Calculations on the reaction 2 Ru(Me-amd)2(CO)2(g) + 3 SiH4(g) → Ru2Si3(s) + 4 CH3NCCH2(g) + 2 C2H4(g) + 4 CO(g) + 4 H2(g) + 4 NH3(g) (Me-amd: N,N'-dimethylacetamidinate) with RPBE//rev-vdW-DF2 (remark: this method missed its lab check, putting depositions too far uphill) yield an E$_{elec}$(products) − E$_{elec}$(reactants) of 3.74 eV, a reaction free energy ΔG(T = 200 °C, p$_i$ = 1 bar for each gas) of -5.93 eV, a reaction free energy ΔG(T = 300 °C, p$_i$ = 1 bar for each gas) of -7.79 eV and a reaction free energy ΔG(T = 400 °C, p$_i$ = 1 bar for each gas) of -9.66 eV. With rev-vdW-DF2, we obtain for the reaction Ru(acac)3(g) + 2 AlH(CH3)2(g) → RuAl(s) + AlH2(acac)(g) + 2 CHCCCH(g) + 4 CO(g) + 7 H2(g) + 2 CH4(g) (acac: acetylacetonate) (remark: this method missed its lab check, putting depositions too far uphill) an E$_{elec}$(products) − E$_{elec}$(reactants) of 11.04 eV, a reaction free energy ΔG(T = 200 °C, p$_i$ = 1 bar for each gas) of 0.86 eV, a reaction free energy ΔG(T = 300 °C, p$_i$ = 1 bar for each gas) of -0.88 eV and a reaction free energy ΔG(T = 400 °C, p$_i$ = 1 bar for each gas) of -2.63 eV. Calculations on the reaction Ti(CH3)2Cp2(g) + 31/3 SiH2Cl2(g) → TiSi2(s) + 25/3 SiCl2(g) + 6 C2H4(g) + 13/3 H2(g) + 4 HCl(g) with RPBE//rev-vdW-DF2 (remark: this method missed its lab check, putting depositions too far uphill) yield an E$_{elec}$(products) − E$_{elec}$(reactants) of 13.69 eV, a reaction free energy ΔG(T = 200 °C, p$_i$ = 1 bar for each gas) of 5.33 eV, a reaction free energy ΔG(T = 300 °C, p$_i$ = 1 bar for each gas) of 3.66 eV and a reaction free energy ΔG(T = 400 °C, p$_i$ = 1 bar for each gas) of 2.01 eV. With rev-vdW-DF2, we obtain for the reaction WF6(g) + 3 H2O(g) → W(s) + 3/2 O2(g) + 6 HF(g) (remark: this method missed its lab check, putting depositions too far uphill) an E$_{elec}$(products) − E$_{elec}$(reactants) of 10.03 eV, a reaction free energy ΔG(T = 200 °C, p$_i$ = 1 bar for each gas) of 7.52 eV, a reaction free energy ΔG(T = 300 °C, p$_i$ = 1 bar for each gas) of 7.04 eV and a reaction free energy ΔG(T = 400 °C, p$_i$ = 1 bar for each gas) of 6.55 eV. With optB88-vdW//rev-vdW-DF2, we obtain for the reaction Ni(CH2CHCH2)Cp(g) + 44/5 O2(g) → Ni(s) + 8 CO2(g) + 17/5 H2(g) + 8/5 H2O(g) (remark: this method missed its lab check, putting depositions too far uphill) an E$_{elec}$(products) − E$_{elec}$(reactants) of -36.80 eV, a reaction free energy ΔG(T = 200 °C, p$_i$ = 1 bar for each gas) of -38.64 eV, a reaction free energy ΔG(T = 300 °C, p$_i$ = 1 bar for each gas) of -38.96 eV and a reaction free energy ΔG(T = 400 °C, p$_i$ = 1 bar for each gas) of -39.30 eV. Calculations on the reaction Pt(acac)2(g) + 6 O2(g) → Pt(s) + 6 CO2(g) + 4 CO(g) + 7 H2(g) (acac: acetylacetonate) with r²SCAN+rVV10//rev-vdW-DF2 (remark: this method missed its lab check, putting depositions too far uphill) yield an E$_{elec}$(products) − E$_{elec}$(reactants) of -17.32 eV, a reaction free energy ΔG(T = 200 °C, p$_i$ = 1 bar for each gas) of -25.08 eV, a reaction free energy ΔG(T = 300 °C, p$_i$ = 1 bar for each gas) of -26.39 eV and a reaction free energy ΔG(T = 400 °C, p$_i$ = 1 bar for each gas) of -27.72 eV. With optB88-vdW//rev-vdW-DF2, we obtain for the reaction Ru(Me-amd)2(CO)2(g) + 10/3 O3(g) → Ru(s) + 6 CO2(g) + 4 HCN(g) + 7 H2(g) (Me-amd: N,N'-dimethylacetamidinate) (remark: this method missed its lab check, putting depositions too far uphill) an E$_{elec}$(products) − E$_{elec}$(reactants) of -17.46 eV, a reaction free energy ΔG(T = 200 °C, p$_i$ = 1 bar for each gas) of -26.94 eV, a reaction free energy ΔG(T = 300 °C, p$_i$ = 1 bar for each gas) of -28.59 eV and a reaction free energy ΔG(T = 400 °C, p$_i$ = 1 bar for each gas) of -30.25 eV. With optB88-vdW//rev-vdW-DF2, we obtain for the reaction Ni(iPr-amd)2(g) + Al(CH3)3(g) → NiAl(s) + HiPr-amd(g) + CH3CHCH2(g) + 5/3 CH3CCH(g) + CH3CN(g) + HCN(g) + 25/6 H2(g) (HiPr-amd: N,N'-diisopropylacetamidine, iPr-amd: N,N'-diisopropylacetamidinate) (remark: this method missed its lab check, putting depositions too far uphill) an E$_{elec}$(products) − E$_{elec}$(reactants) of 5.97 eV, a reaction free energy ΔG(T = 200 °C, p$_i$ = 1 bar for each gas) of -0.53 eV, a reaction free energy ΔG(T = 300 °C, p$_i$ = 1 bar for each gas) of -1.65 eV and a reaction free energy ΔG(T = 400 °C, p$_i$ = 1 bar for each gas) of -2.77 eV. With rev-vdW-DF2, we obtain for the reaction Ir(CH2CHCH2)(CO)3(g) + 7/4 O2(g) → Ir(s) + CH2CCH2(g) + 3 CO2(g) + 1/2 H2O(g) (remark: this method missed its lab check, putting depositions too far uphill) an E$_{elec}$(products) − E$_{elec}$(reactants) of -7.54 eV, a reaction free energy ΔG(T = 200 °C, p$_i$ = 1 bar for each gas) of -8.47 eV, a reaction free energy ΔG(T = 300 °C, p$_i$ = 1 bar for each gas) of -8.67 eV and a reaction free energy ΔG(T = 400 °C, p$_i$ = 1 bar for each gas) of -8.86 eV. With r²SCAN+rVV10//rev-vdW-DF2, we obtain for the reaction Cu(hfac)2(g) + 4 [AlH(CH3)2]2(g) → CuAl2(s) + 2 AlH2(hfac)(g) + 4 Al(CH3)3(g) + 4 CH4(g) (hfac: hexafluoroacetylacetonate) (remark: this method missed its lab check, putting depositions too far uphill) an E$_{elec}$(products) − E$_{elec}$(reactants) of -3.18 eV, a reaction free energy ΔG(T = 200 °C, p$_i$ = 1 bar for each gas) of -6.43 eV, a reaction free energy ΔG(T = 300 °C, p$_i$ = 1 bar for each gas) of -7.11 eV and a reaction free energy ΔG(T = 400 °C, p$_i$ = 1 bar for each gas) of -7.77 eV. Calculations on the reaction Rh(C2H4)2(acac)(g) + 47/6 O3(g) → Rh(s) + 9 CO2(g) + 15/2 H2O(g) (acac: acetylacetonate) with optB88-vdW//rev-vdW-DF2 (remark: this method missed its lab check, putting depositions too far uphill) yield an E$_{elec}$(products) − E$_{elec}$(reactants) of -59.72 eV, a reaction free energy ΔG(T = 200 °C, p$_i$ = 1 bar for each gas) of -64.47 eV, a reaction free energy ΔG(T = 300 °C, p$_i$ = 1 bar for each gas) of -65.51 eV and a reaction free energy ΔG(T = 400 °C, p$_i$ = 1 bar for each gas) of -66.54 eV. Calculations on Ti(C$_6$H$_6$)$_2$(g) + SiCl$_4$(g) + 2 H$_2$(g) → TiSi(s) + 2 C$_6$H$_6$(g) + 4 HCl(g) with RPBE//rev-vdW-DF2 (remark: this method missed its lab check, putting depositions too far uphill) yield an E$_{elec}$(products) − E$_{elec}$(reactants) of 0.81 eV, a reaction free energy ΔG(T = 200 °C, p$_i$ = 1 bar for each gas) of -0.60 eV, a reaction free energy ΔG(T = 300 °C, p$_i$ = 1 bar for each gas) of -0.90 eV and a reaction free energy ΔG(T = 400 °C, p$_i$ = 1 bar for each gas) of -1.19 eV.